WC (space group P-6m2), Ag incorporated on the C sublattice by r²SCAN → Bader charge on Ag -0.46 e, magnetic moment on the Ag atom 0.0 μB, V_rel 15.2 Å^3, shortest silver-tungsten distance 2.40 angstrom, shortest silver-carbon distance 2.84 angstrom
MoSi2 (space group I4/mmm), Ag migration by the vacancy mechanism, on Si's site, paired with a vacancy of Si by r²SCAN → net Bader charge of the Ag atom in the transition state -0.44 e, Ag magnetic moment at the saddle point 0.0 μB, relaxation volume ΔV_rel at the transition state 6.6 Å^3, minimum Ag-Si distance at the transition state 2.51 angstrom, minimum Ag-Mo distance at the transition state 2.71 angstrom
Al3Ti (space group I4/mmm), Ag diffusing by the vacancy mechanism, on Al's site, paired with a vacancy of Al by r²SCAN → Q_Bader(Ag), lowest-energy state -1.64 e, m_Ag, lowest-energy state 0.01 μB, ΔV_rel (ground state) -0.1 Å^3, shortest Ag-Al distance in the lowest-energy state 2.70 angstrom, shortest Ag-Ti distance in the lowest-energy state 2.84 angstrom
HfN (space group Fm-3m), Ag diffusing interstitially by r²SCAN → Q_Bader(Ag), lowest-energy state -1.11 e, m_Ag, lowest-energy state 0.0 μB, ΔV_rel (ground state) 27.6 Å^3, shortest Ag-N distance in the lowest-energy state 2.03 angstrom, shortest Ag-Hf distance in the lowest-energy state 2.44 angstrom
Mo2N (space group I41/amd), Ag on Mo's site by r²SCAN → Bader charge on Ag 0.01 e, magnetic moment on the Ag atom 0.0 μB, V_rel 5.0 Å^3, shortest silver-nitrogen distance 2.30 angstrom, shortest silver-molybdenum distance 2.74 angstrom
NiSi (space group Pnma), Ag incorporated on the Si sublattice by r²SCAN → Bader charge on Ag -0.08 e, magnetic moment on the Ag atom 0.0 μB, V_rel 5.8 Å^3, shortest silver-nickel distance 2.49 angstrom, shortest silver-silicon distance 2.66 angstrom
Ta (space group Im-3m), Ag diffusing by the vacancy mechanism, on Ta's site, paired with a vacancy of Ta by r²SCAN → Q_Bader(Ag), lowest-energy state -1.15 e, m_Ag, lowest-energy state 0.0 μB, ΔV_rel (ground state) -8.8 Å^3, shortest Ag-Ta distance in the lowest-energy state 2.89 angstrom
Al2Cu (space group I4/mcm), Ag diffusing by the vacancy mechanism, on Al's site, paired with a vacancy of Al by r²SCAN → net Bader charge of the Ag atom in the transition state -0.80 e, Ag magnetic moment at the saddle point 0.0 μB, relaxation volume ΔV_rel at the transition state 2.1 Å^3, minimum Ag-Cu distance at the transition state 2.49 angstrom, minimum Ag-Al distance at the transition state 2.55 angstrom
Ta2N (space group P-31m), Ag at an interstitial site by r²SCAN → Bader charge on Ag -0.81 e, magnetic moment on the Ag atom 0.0 μB, V_rel 17.5 Å^3, shortest silver-tantalum distance 2.47 angstrom, shortest silver-nitrogen distance 2.59 angstrom
Pt (space group Fm-3m), Ag substituting for Pt at the (111) coherent twin boundary by r²SCAN → Q_Bader(Ag), site nearest the fault plane 0.31 e, d_NN(Ag), site closest to fault plane 2.801 angstrom, Bader charge on Ag in the bulk-like region far from the fault 0.32 e, nearest-neighbor distance of Ag far from the fault 2.793 angstrom, defect relaxation volume away from the fault, in the bulk-like region 1.2 Å^3
an extra Ag atom in amorphous Cu50Zr50, relaxed from the largest voids, mean over sites by r²SCAN (remark: a learned potential made the glass) → Bader charge of Ag at the saddle point of the lowest-barrier hop -0.98 e, volume of the Bader basin of Ag at the easiest hop's saddle 21.9 Å^3, atomic magnetic moment of Ag at the saddle of the minimum-barrier hop 0.0 μB, shortest interatomic distance to Ag at the saddle point of the minimum-barrier jump 2.54 angstrom
Ir (space group Fm-3m), Ag on Ir's site at the intrinsic stacking fault on (111) by r²SCAN → Q_Bader(Ag), site nearest the fault plane 0.20 e, d_NN(Ag), site closest to fault plane 2.757 angstrom, Bader charge on Ag in the bulk-like region far from the fault 0.20 e, nearest-neighbor distance of Ag far from the fault 2.755 angstrom, defect relaxation volume away from the fault, in the bulk-like region 2.3 Å^3